Q: What does r²SCAN give for MgCdGe2P3As (space group P1, no. 1) (uniaxially strained by +3% along [010])?
A: The cell volume per atom is 23.1 A^3/atom.

Task: estimate the GGA-PBEsol result for Ba2TiSnO6 (space group Fm-3m, no. 225).
Answer: cell volume per atom 13.2 A^3/atom

Q: What does r2SCAN+D3(BJ) give for RbKMgH4 (space group I4mm) (at 10 GPa)?
A: The cell volume per atom is 12.5 A^3/atom.

Q: What does BEEF-vdW give for Fe3N2 (space group I4/mmm, no. 139) (remark: not the ground state)?
A: The cell volume per atom is 9.6 A^3/atom.

Q: What does WC give for Sr2CN2F2 (space group P-3m1, no. 164) (uniaxially strained by +0.5% along [1-100])?
A: The cell volume per atom is 16.6 A^3/atom.

Q: What does LDA give for CuGa3As2Te2 (space group P-4m2) (-0.5% biaxial strain in the (110) plane)?
A: The cell volume per atom is 24.0 A^3/atom.

Task: estimate the HSE result for TiWVC3 (space group P3m1).
Answer: cell volume per atom 9.6 A^3/atom

Q: What does SOGGA give for GaAl2P3 (space group I-4m2, no. 119) (uniaxially strained by +1.2% along [001])?
A: The cell volume per atom is 20.3 A^3/atom.

Task: estimate the r2SCAN+SOC result for Ca3Mg2Al (space group P4/mmm, no. 123).
Answer: cell volume per atom 29.2 A^3/atom

Q: What does GGA-PBEsol give for ordered Cd0.5Hg0.5S (space group Pmn2_1, no. 31)?
A: The cell volume per atom is 25.0 A^3/atom.

Q: What does GGA-PBEsol give for TiMo2TaSi4 (space group Pmm2, no. 25) (uniaxially strained by -1.5% along [010])?
A: The cell volume per atom is 14.6 A^3/atom.

Q: What does vdW-DF give for Ba2LaSbO6 (space group R-3, no. 148)?
A: The cell volume per atom is 17.4 A^3/atom.